DFT results

Q: What does DFT (r2SCAN) give for NaPbO(BO3) (Pnma, orthorhombic)?
A: The mass per unit volume is 5.58 g/cm³ and the cohesive energy (E_coh) is 4.85 eV/atom.

Q: What does DFT (r2SCAN) give for Li6PdI8 (Fm-3m, cubic)?
A: The mass per unit volume is 4.50 g/cm³, the energy relative to the most stable decomposition products is 48 meV per atom and the cohesive energy (E_coh) is 2.70 eV/atom.

Task: estimate the r²SCAN+rVV10 result for PbBiO2Cl (Cmmm, orthorhombic).
Answer: mass per unit volume 8.32 g/cm³ and cohesive energy (E_coh) 4.02 eV/atom
Experiment gives PbBiO2Cl (perite, Cmcm) a density of 8.16 g/cm³.

Q: What does DFT (r2SCAN) give for LiPb2F5 (I41/a, tetragonal)?
A: The mass per unit volume is 7.60 g/cm³, the energy relative to the most stable decomposition products is 111 meV per atom and the cohesive energy (E_coh) is 4.03 eV/atom.

Q: What does DFT (r2SCAN) give for KAu2Sn2 (I4/mmm, tetragonal)?
A: The mass per unit volume is 8.34 g/cm³, the energy relative to the most stable decomposition products is 28 meV per atom, the cohesive energy (E_coh) is 3.12 eV/atom and the DOS(EF) is 0.47 per eV per atom.

Task: estimate the DFT (r2SCAN) result for NaLuW2O8 (P-3m1, trigonal).
Answer: mass per unit volume 5.84 g/cm³, energy relative to the most stable decomposition products 59 meV per atom and cohesive energy (E_coh) 6.33 eV/atom

Q: What does DFT-PBE give for TmCo2ScO6 (Pmn21)?
A: The mass per unit volume is 7.22 g/cm³ and the energy relative to the most stable decomposition products is 43 meV per atom.

Q: What does DFT (r2SCAN) give for CsSc(SO4)2 (P-3, trigonal)?
A: The mass per unit volume is 3.12 g/cm³, the energy relative to the most stable decomposition products is -37 meV per atom and the cohesive energy (E_coh) is 5.00 eV/atom.
Experiment gives CsSc(SO4)2 (trigonal, anhydrous alum type, P321) a density of 3.065 g/cm³ (293 K, pycnometry).